With GGA-PBEsol, we obtain for TiNb3C4 in No. 65 a resistivity ρ at 300 K of 17.5 μΩ cm. Calculations on HfPd5 in No. 65 with r2SCAN meta-GGA yield a resistivity ρ at 300 K of 6.4 μΩ cm. Calculations on CaTi2N3 in No. 164 with r2SCAN meta-GGA yield a resistivity ρ at 300 K of 68.9 μΩ cm. With r2SCAN meta-GGA, we obtain for Zr4AlN2 in Cmcm a resistivity ρ at 300 K of 41.1 μΩ cm. Calculations on NiAs-type ScTe with GGA-PBEsol yield a resistivity ρ at 300 K of 45.4 μΩ cm. With r2SCAN meta-GGA, we obtain for Ta4Ga2C in No. 12 a resistivity ρ at 300 K of 26.7 μΩ cm. Calculations on NdTh in No. 166 with r2SCAN meta-GGA yield a resistivity ρ at 300 K of 52.9 μΩ cm. Calculations on ScTi2N3 in No. 12 with GGA-PBEsol yield a resistivity ρ at 300 K of 19.0 μΩ cm. Calculations on LiEr6S8 in Fm-3m with GGA-PBEsol yield a resistivity ρ at 300 K of 20.0 μΩ cm. With r2SCAN meta-GGA, we obtain for Ho4BBr5 in No. 12 a resistivity ρ at 300 K of 98.6 μΩ cm. With r2SCAN meta-GGA, we obtain for W2Mo5 in No. 166 a resistivity ρ at 300 K of 6.2 μΩ cm. Calculations on Hf2O in No. 58 with r2SCAN meta-GGA yield a resistivity ρ at 300 K of 26.1 μΩ cm. Calculations on Ta2NiAs in No. 11 with r2SCAN meta-GGA yield a resistivity ρ at 300 K of 39.0 μΩ cm. Calculations on Ti4ZnN2 in Cmcm with r2SCAN meta-GGA yield a resistivity ρ at 300 K of 29.9 μΩ cm. With r2SCAN meta-GGA, we obtain for La3Os in No. 62 a resistivity ρ at 300 K of 554.9 μΩ cm. With r2SCAN meta-GGA, we obtain for ScNiSn in No. 62 a resistivity ρ at 300 K of 31.9 μΩ cm. With r2SCAN meta-GGA, we obtain for Hf2MoAl3 in No. 166 a resistivity ρ at 300 K of 35.3 μΩ cm. With GGA-PBEsol, we obtain for LiHf3Te6 in No. 164 a resistivity ρ at 300 K of 77.7 μΩ cm. Calculations on Zr4CN3 in R-3m with r2SCAN meta-GGA yield a resistivity ρ at 300 K of 16.9 μΩ cm. Measurements on LaSe (Fm-3m) find a resistivity of 50 μΩ cm (NaCl type). Calculations on rock-salt LaSe in No. 225 with r2SCAN meta-GGA yield a resistivity ρ at 300 K of 22.1 μΩ cm. With r2SCAN meta-GGA, we obtain for La4CO3 in No. 65 a resistivity ρ at 300 K of 26.6 μΩ cm. Calculations on ZrTa2C3 in No. 71 with r2SCAN meta-GGA yield a resistivity ρ at 300 K of 19.6 μΩ cm. With r2SCAN meta-GGA, we obtain for Zr3Au2Al in No. 227 a resistivity ρ at 300 K of 201.1 μΩ cm. Calculations on Na3Pt7B2 in No. 166 with r2SCAN meta-GGA yield a resistivity ρ at 300 K of 20.6 μΩ cm.